First-principles data

r²SCAN+rVV10 run on Hf2BiCsS6 (Pnma) finished: E_form = -1.47 eV atom⁻¹
r2SCAN meta-GGA run on AuBaGe (P63/mmc) finished: ρ = 7.98 g/cm^3, ΔE vs. competing phases = 35 meV/atom, cohesive energy per atom = 3.84 eV atom⁻¹, total density of states (TDOS) at E_F = 0.77 per eV per atom
r²SCAN+rVV10 run on Bi2Li2RbSbTe3Se3 (R3m), without spin polarization finished: atomic volume = 30.7 Å3/atom
r2SCAN meta-GGA run on Co2KGe2 (I4/mmm) finished: E_form = 0.01 eV atom⁻¹